Relaxed structures from a DFT study of the aqueous half-reaction [Ce(H3SiO4)(H2O)7]³⁺ + e⁻ ⇌ [Ce(H3SiO4)(H2O)7]²⁺; ligand, in any protonation state: silicate

They can include metastable forms and fragments. Learned potentials proposed many of the starting structures.

A dissolved species (1 Ce, 15 H, 10 O and 1 Si atoms, charge +2, doublet), relaxed in B3LYP-D4 in a continuum of water:
27
pbc="F F F"
Ce 0.006 0.194 -0.852
O -0.768 0.019 3.142
Si -1.272 -1.259 2.205
O -1.379 -0.718 0.716
O -0.135 -2.465 2.214
O -2.619 -1.93 2.866
O 0.732 -0.669 -3.192
O 1.415 -1.747 0.03
O 0.582 1.517 1.27
O 2.485 0.918 -1.153
O -2.093 0.085 -2.337
O -0.356 2.644 -1.532
H -2.932 0.34 -1.923
H 0.203 1.115 2.086
H 0.291 3.307 -1.242
H 0.104 -2.909 3.041
H 0.133 -0.598 -3.952
H 1.044 -2.137 0.855
H 2.639 1.803 -1.522
H -3.366 -1.35 3.078
H -2.088 0.521 -3.204
H 1.519 1.681 1.457
H -0.611 -0.104 4.09
H 1.603 -0.39 -3.518
H -0.529 2.84 -2.467
H 2.355 -1.584 0.203
H 3.038 0.875 -0.357

A dissolved species (1 Ce, 13 H, 9 O and 1 Si atoms, charge +2, doublet), relaxed in B3LYP-D4 in a continuum of water:
24
pbc="F F F"
Ce 0.961 0.623 -0.207
O 0.378 -1.559 -0.211
Si -0.83 -2.461 0.299
O -2.184 -1.922 -0.497
O -0.678 -4.086 0.121
O -0.974 -2.21 1.929
O 0.182 0.291 2.195
O 3.433 1.227 0.039
O 0.256 2.986 0.524
O -1.494 0.733 -0.879
O 1.21 1.284 -2.653
H 3.758 2.063 -0.336
H -3.048 -2.323 -0.316
H 0.174 3.654 -0.177
H -1.956 -0.133 -0.797
H 1.935 1.874 -2.917
H -0.372 0.98 2.595
H -0.693 -4.46 -0.773
H -1.689 -2.628 2.432
H -0.552 3.071 1.055
H -2.064 1.39 -0.45
H 0.428 1.594 -3.138
H -0.303 -0.558 2.316
H 4.121 0.57 -0.154

A dissolved species (1 Ce, 13 H, 9 O and 1 Si atoms, charge +2, doublet), relaxed in B3LYP-D4 in a continuum of water:
24
pbc="F F F"
Ce 0.785 -0.432 0.703
O -0.704 1.265 0.635
Si -1.953 1.704 -0.247
O -3.074 0.489 -0.153
O -1.392 1.859 -1.803
O -2.748 3.069 0.202
O 0.804 0.198 -1.757
O 1.467 -2.783 -0.088
O -1.394 -1.678 0.275
O 1.449 -0.607 3.159
O 3.221 0.274 0.415
H -2.148 -1.077 0.076
H -3.901 0.541 -0.655
H 1.352 0.186 3.711
H 0.044 0.779 -1.996
H -2 2.085 -2.522
H 3.912 -0.084 0.996
H 2.362 -2.884 -0.452
H 0.808 -0.526 -2.403
H -2.295 3.921 0.107
H 3.61 0.294 -0.474
H -1.41 -2.372 -0.402
H 0.882 -3.252 -0.706
H 2.325 -0.966 3.375

A dissolved species with 12 outer waters (1 Ce, 41 H, 23 O and 1 Si atoms, charge +2, doublet), relaxed in B3LYP-D4 in a continuum of water:
66
pbc="F F F"
Ce -0.612 0.772 -0.207
O -1.979 2.299 -1.185
Si -3.434 2.948 -1.207
O -4.376 2.049 -0.184
O -4.13 3.031 -2.703
O -3.499 4.542 -0.778
O -0.459 2.257 1.88
O -2.803 0.319 1.151
O 1.878 1.558 0.019
O 0.484 -1.135 1.138
O 0.578 0.236 -2.424
O 2.189 -1.623 -1.032
O -1.669 -1.314 -1.26
H -5.303 2.34 0.007
H -4.164 2.214 -3.221
H -3.135 4.782 0.086
H 0.435 2.284 2.289
H -1.083 2.012 2.597
H -2.726 0.619 2.085
H -3.489 0.904 0.739
H 2.106 1.85 0.936
H 2.479 0.82 -0.173
H 1.169 -0.969 1.829
H 0.023 -1.98 1.373
H 1.225 -0.446 -2.137
H 1.11 1.045 -2.638
H 1.557 -1.523 -0.282
H 2.155 -2.573 -1.292
H -2.262 -1.806 -0.634
H -1.045 -1.969 -1.609
O 2.167 2.093 2.662
H 2.408 1.161 2.897
H 2.804 2.675 3.101
O -0.833 -3.454 1.594
H -0.643 -4.007 0.789
H -0.615 -4.002 2.362
O 4.213 -0.772 -2.84
H 5.014 -1.156 -2.453
H 3.508 -0.957 -2.188
O -2.356 1.339 3.685
H -2.067 0.756 4.405
H -3.01 1.936 4.083
O 2.589 -0.565 2.804
H 3.293 -0.757 2.129
H 2.806 -1.097 3.585
O -3.23 -2.362 0.709
H -2.485 -2.803 1.173
H -3.198 -1.428 1.021
O 4.283 -1.052 0.747
H 3.621 -1.279 0.055
H 4.72 -0.249 0.423
O 2.088 -4.279 -1.779
H 2.148 -4.411 -2.739
H 2.803 -4.82 -1.407
O -0.446 -4.734 -0.744
H 0.462 -4.64 -1.115
H -0.629 -5.685 -0.757
O 1.943 2.6 -2.621
H 2.852 2.408 -2.958
H 2.017 2.515 -1.65
O 4.422 1.863 -3.565
H 5.158 2.266 -3.081
H 4.409 0.916 -3.277
O -6.899 2.898 0.298
H -7.554 2.183 0.34
H -6.983 3.356 1.15

A dissolved species with 12 outer waters (1 Ce, 41 H, 23 O and 1 Si atoms, charge +2, doublet), relaxed in B3LYP-D4 in a continuum of water:
66
pbc="F F F"
Ce 0.603 -0.331 -0.295
O -0.341 1.632 -1.222
Si -1.458 2.68 -0.784
O -2.873 1.842 -0.54
O -1.731 3.902 -1.859
O -0.993 3.418 0.611
O 0.828 1.52 1.489
O -1.779 -0.328 0.791
O 3.057 -0.131 0.468
O 0.656 -1.731 1.929
O 1.99 -0.208 -2.502
O 1.515 -2.788 -0.893
O -1.038 -1.438 -1.967
H -3.648 2.336 -0.149
H -2.109 3.672 -2.721
H -1.648 3.954 1.121
H 0.908 1.389 2.46
H 0.2 2.263 1.358
H -1.764 -0.23 1.767
H -2.354 0.385 0.432
H 3.082 -0.229 1.447
H 3.579 -0.895 0.132
H 1.515 -1.606 2.395
H 0.539 -2.69 1.74
H 1.749 0.628 -2.977
H 2.98 -0.273 -2.52
H 1.022 -3.442 -0.343
H 1.299 -2.974 -1.83
H -1.813 -0.91 -2.29
H -0.567 -1.811 -2.742
O 4.693 -0.542 -2.528
H 4.997 -0.904 -3.374
H 4.68 -1.306 -1.907
O -4.81 3.31 0.574
H -5.39 2.823 1.18
H -4.258 3.887 1.149
O 4.183 -2.424 -0.616
H 4.667 -3.092 -0.109
H 3.25 -2.743 -0.703
O 0.971 0.978 4.203
H 0.109 0.496 4.199
H 0.916 1.653 4.896
O -3.273 -0.024 -2.545
H -3.226 0.679 -1.856
H -3.307 0.452 -3.389
O -2.259 -3.001 -0.027
H -2.29 -2.167 0.486
H -1.862 -2.674 -0.865
O 2.863 -0.696 3.173
H 3.541 -1.06 3.76
H 2.322 -0.073 3.712
O -1.191 -0.535 3.51
H -1.724 -1.112 4.077
H -0.545 -1.126 3.046
O 0.91 -2.446 -3.594
H 1.119 -2.722 -4.498
H 1.403 -1.606 -3.423
O -2.922 4.831 1.948
H -2.892 4.756 2.915
H -2.932 5.785 1.769
O -0.005 -4.161 0.896
H -0.075 -5.083 1.183
H -0.912 -3.869 0.606
O 1.005 2.115 -3.47
H 0.411 1.985 -4.224
H 0.43 2.011 -2.66

A dissolved species with 12 outer waters (1 Ce, 43 H, 24 O and 1 Si atoms, charge +2, doublet), relaxed in B3LYP-D4 in a continuum of water:
69
pbc="F F F"
Ce -0.97 0.197 0.093
O 0.172 2.129 -0.684
Si 1.392 3.063 -0.245
O 1.812 4.18 -1.387
O 2.778 2.225 0.066
O 0.987 3.779 1.187
O -0.24 1.651 2.327
O -3.138 -1.37 -0.036
O -2.876 1.25 1.663
O 1.542 -0.213 0.474
O -0.175 -2.369 -0.106
O -1.04 -1.333 2.326
O -2.746 1.524 -1.3
O -0.693 -0.465 -2.385
H 1.108 4.718 -1.778
H 3.327 1.894 -0.697
H 1.688 4.279 1.681
H -1.169 1.863 2.53
H 0.183 2.505 2.062
H -3.565 -1.398 0.848
H -3.806 -1.016 -0.667
H -3.373 0.522 2.1
H -3.515 1.713 1.1
H 2.086 0.604 0.535
H 1.821 -0.812 1.21
H -0.816 -2.948 -0.578
H 0.657 -2.434 -0.6
H -0.634 -2.112 1.909
H -0.414 -1.042 3.028
H -3.459 0.947 -1.657
H -2.293 1.893 -2.083
H -0.602 0.37 -2.898
H 0.06 -1.058 -2.649
O 2.322 -1.879 2.493
H 1.911 -1.311 3.187
H 1.77 -2.676 2.465
O -2.324 -3.632 -1.27
H -2.667 -4.482 -0.957
H -2.777 -2.935 -0.733
O -4.528 -0.376 -2.157
H -4.029 -0.973 -2.776
H -5.455 -0.381 -2.434
O 2.924 5.143 2.489
H 3.556 4.551 2.928
H 2.596 5.719 3.198
O 4.519 -2.463 0.766
H 4.67 -3.418 0.843
H 3.839 -2.261 1.442
O -2.781 -1.949 -3.501
H -2.725 -2.715 -2.892
H -2.036 -1.381 -3.196
O 1.28 -2.149 -3.159
H 1.013 -3.069 -3.016
H 2.044 -2 -2.548
O 4.175 1.155 -1.959
H 5.137 1.204 -1.851
H 3.942 0.204 -1.815
O 0.82 -0.168 4.009
H 0.528 0.642 3.52
H 0.696 0.013 4.952
O -3.721 -1.166 2.645
H -4.222 -1.575 3.366
H -2.771 -1.393 2.778
O -0.716 2.151 -3.163
H -0.255 2.724 -3.792
H -0.269 2.268 -2.275
O 3.187 -1.35 -1.4
H 2.514 -0.943 -0.804
H 3.742 -1.867 -0.77

A dissolved species with 12 outer waters (1 Ce, 43 H, 24 O and 1 Si atoms, charge +2, doublet), relaxed in B3LYP-D4 in a continuum of water:
69
pbc="F F F"
Ce -1.162 -0.435 -0.027
O -0.306 1.523 -1.303
Si 0.917 2.529 -1.12
O 1.013 3.688 -2.292
O 2.381 1.757 -1.167
O 0.797 3.195 0.382
O -0.806 1.489 1.741
O -3.191 -1.657 -1.091
O -3.26 -0.415 1.468
O 1.424 -0.489 0.203
O -0.666 -2.956 -0.5
O -0.499 -1.757 2.157
O -2.876 1.548 -0.878
O -0.547 -0.684 -2.666
H 0.206 4.177 -2.51
H 2.685 1.359 -2.034
H 1.588 3.605 0.829
H -1.682 1.931 1.841
H -0.204 2.172 1.348
H -4.005 -1.264 -0.742
H -3.244 -1.574 -2.072
H -3.256 -1.047 2.226
H -3.484 0.469 1.817
H 1.87 0.196 -0.342
H 1.839 -0.398 1.105
H -1.089 -3.253 -1.32
H 0.298 -3.126 -0.618
H 0.213 -2.396 2
H -0.164 -1.139 2.856
H -3.469 1.383 -1.653
H -2.02 1.883 -1.239
H -0.312 0.266 -2.524
H 0.29 -1.143 -2.919
O 1.858 -1.854 -3.272
H 2.057 -2.365 -2.449
H 1.931 -2.481 -4.007
O 2.052 -2.915 -0.783
H 1.975 -2.031 -0.34
H 2.749 -3.402 -0.319
O -3.393 2.36 1.633
H -3.361 2.266 0.649
H -3.843 3.195 1.829
O 3.087 0.598 -3.443
H 2.717 -0.318 -3.41
H 4.043 0.487 -3.55
O 2.986 4.126 1.616
H 3.471 3.262 1.549
H 2.844 4.27 2.564
O 0.3 0.223 3.826
H -0.063 0.396 4.707
H -0.154 0.837 3.194
O 2.686 -0.242 2.556
H 1.95 -0.055 3.179
H 2.969 -1.172 2.727
O -4.425 1.075 -3.082
H -3.98 0.268 -3.43
H -5.329 0.794 -2.87
O 3.422 -2.883 2.794
H 4.249 -3.049 3.274
H 2.762 -3.425 3.255
O -2.946 -1.14 -3.763
H -1.99 -0.988 -3.544
H -2.974 -1.751 -4.514
O 4.07 1.69 1.071
H 3.554 1.673 0.236
H 3.636 1.016 1.639
O -2.896 -2.346 3.386
H -3.304 -3.19 3.138
H -1.992 -2.369 2.998
